First-principles data

Crystal; System; Method; Remark; Result
N incorporated in place of trivalent Si (bonded to three Si) near the interface of the SiO2/Si(001) stack; 0.8 Å into the Si from interface 2; TASK; "one site in one model; the same calculation in HSE06 missed its lab check"; transition level above valence band of Si (0/-1) 0.73 eV
As on Si's site near the interface of Si4O5N2 on Si(001); 1.6 Å into the amorphous Si4O5N2 from interface 2, at a site bonded to 1 N + 3 O; HSE; "one site in one model; includes a wider rearrangement of the stack; not converged with the cell's size; this method missed its lab check"; "transition level above valence band of Si (+1/0) 0.63 eV; transition level below conduction band of Si (+1/0) 0.50 eV; transition level above valence band of amorphous Si4O5N2 (+1/0) 2.89 eV; transition level below conduction band of amorphous Si4O5N2 (+1/0) 3.11 eV"
an O vacancy with added NH near the interface of HfO2 on Si(001); 0.3 Å into the amorphous HfO2 from interface 1, the upper (001) face of Si against HfO2; TASK; "one site in one model; a metastable level in HSE06; the passivant doesn't stay bonded at the defect; its rebonding leaves an atom further out short of a bond; the same calculation in HSE06 missed its lab check"; transition level above valence band of Si (-1/-2) 0.19 eV
O vacancy near the interface of HfO2 on SiO2 on Si(001); 2.3 Å into the amorphous SiO2 from interface 3, the second interface of SiO2 with HfO2, at a site bonded to 2 Si; HSE; "one site in one model; a metastable level; includes a wider rearrangement of the stack; not converged with the cell's size; this method missed its lab check"; "transition level above valence band of Si (+2/+1) 1.05 eV; transition level below conduction band of Si (+2/+1) 0.08 eV; transition level above valence band of amorphous HfO2 (+2/+1) 4.26 eV; transition level below conduction band of amorphous HfO2 (+2/+1) 1.29 eV; transition level above valence band of amorphous SiO2 (+2/+1) 4.87 eV; transition level below conduction band of amorphous SiO2 (+2/+1) 2.60 eV"
S_Si–H complex near the Si(001)/Si3N4 interface; 3.3 Å into the Si from interface 1; HSE; "one site in one model; includes a wider rearrangement of the stack; this method missed its lab check"; "transition level above valence band of Si (+1/0) 0.73 eV; transition level above valence band of Si (0/-1) 0.90 eV"
Si vacancy near the heterointerface of Si0.5Ge0.5 coherently grown on Si(001); 7.5 Å into the Si from interface 1, at a site bonded to 4 Si; HSE; "one site in one model; this method missed its lab check"; "transition level above valence band of Si (-1/-2) 0.87 eV; transition level below conduction band of Si (-1/-2) 0.26 eV"
near-interface Si vacancy in Si2N2O/Si(001); 0.9 Å into the Si from interface 2, at a site bonded to 1 N + 1 O + 2 Si; TASK; "one site in one model; one charge is only metastable; a broken-symmetry spin state; the same calculation in HSE06 missed its lab check"; transition level above valence band of Si (+1/0) -0.19 eV